Simulation summary

| compound | system | method | remark | result |
|---|---|---|---|---|
| gaseous In(OMe)2 | name: dimethoxoindium | binary-encounter-Bethe (BEB) theory on G0W0 levels//ωB97X-D3(BJ) | not checked against measurements | total electron-impact ionization cross section at 10 eV 0.169 Å²; total electron-impact ionization cross section at 12 eV 0.927 Å²; total electron-impact ionization cross section at 15 eV 2.26 Å²; total electron-impact ionization cross section at 20 eV 5.19 Å²; total electron-impact ionization cross section at 30 eV 9.44 Å²; total electron-impact ionization cross section at 50 eV 13.4 Å² |
| single Pt adatom on a pseudomorphic Ag bilayer on Pt(111) | - | RPBE | not checked against measurements; the added element's arrangement is assumed | hopping diffusion barrier E_hop along the lowest-barrier direction 0.098 eV |
| AlN(0001) with 3/4 ML of F (1 ML = one per top-layer Al atom) | surface Al atom (bonded to 3 N and F; 1.8 Å below the adsorbate-free surface's top heavy atom; Al-N 1.86 to 1.93 Å, Al-F 1.90 Å) beside intact adsorbed AlCl3, surface coverage 1.00 nm⁻² | r²SCAN on r²SCAN+rVV10 geometries | the slab has an unscreened polarization field; partly dissociated, with a bond stretched by over 18%; at best metastable, as a reacted form is lower; a bond of the surface opens | ground-state QTAIM charge of Al 2.43 e; Bader charge on Al in the core-hole state, including the charge of the hole 2.69 e |
| the gas-phase protolysis Hf(NH2)3I + NH3 → Hf(NH2)4 + HI | - | collision-limit rate theory on ωB97M-V//ωB97X-D3(BJ) | this method missed its lab check on rates; no saddle was found, and the real rate may be far lower | upper bound on log10 k_HPL at 100 °C (k in cm³/molecule/s) -22.6; upper bound on log10 k_HPL at 200 °C (k in cm³/molecule/s) -19.7; upper bound on log10 k_HPL at 300 °C (k in cm³/molecule/s) -17.7; upper bound on log10 k_HPL at 400 °C (k in cm³/molecule/s) -16.3 |